## HgLiRb$_{2}$F$_{6}$ [Fm$\bar{3}$m]
r2SCAN results
magnetic moment: 0.10 μB per atom

## TmY7Ac8O24 [P-1]
r2SCAN results
electronic dielectric constant: 4.13
lowest optical phonon frequency at Γ: 61 cm⁻¹
maximum zone-center phonon frequency with LO-TO splitting: 615 cm⁻¹
mean wavenumber of the polar vibrational modes: 114 cm⁻¹

## ScNb5C6 [P4/mmm], spin-orbit: if heavy
r2SCAN with the coupling to phonons results
r2SCAN electronic specific heat coefficient γ, including any spin-orbit correction: 16.87 mJ/(mol K²)

## Mg2ZnS3 [Cc]
Boltzmann equation in r2SCAN results
ratio of κ$_{L}$ in the most conductive direction to that in the least conductive at room temperature (Boltzmann transport, r²SCAN): 1.20
worst-direction phonon thermal conductivity k$_{ph}$ at room temperature (Boltzmann transport, r2SCAN): 11.67 W/m-K
⟨Γ/ω⟩ (phonon BTE, r2SCAN, 300 K): 0.87 %
Tr(κ$_{L}$)/3 (r2SCAN, T = 300 K): 12.9 W/m-K

## CsAlSeS [P21/c]
DD-r2SCANH with spin-orbit coupling results
theoretical energy gap: 5.36 eV

## GaMnFe$_{2}$(111) slab [Fm$\bar{3}$m]
r2SCAN results
specific surface energy: 2.13 J m-2

## Y$_{2}$CF$_{2}$ [P6$_{3}$mc]
r2SCAN results
modulus of rigidity: 59 GPa
Young's modulus of elasticity: 145 GPa

## NiFe(101) slab [I4$_{1}$/amd]
r2SCAN results
work function Φ: 3.93 eV